Simulation summary

Task: estimate the PBEsol ΔSCF on r²SCAN+rVV10 geometries result for a C atom (in a molecule with no bond to the surface; bonded to 3 H and C; one of 2 alike) of intact adsorbed iPrOH on silanol-terminated SiO2 (α-cristobalite, (101) face) with 4.9 single ≡Si–OH sites per nm² (adsorbed at a surface density of 0.61 × 10¹⁴ per cm²) (remark: not checked against measurements).
Answer: C 1s core-level shift (CLS) relative to C bonded to 3 H and C in gas-phase iPrOH, averaged over 2 such atoms 0.02 eV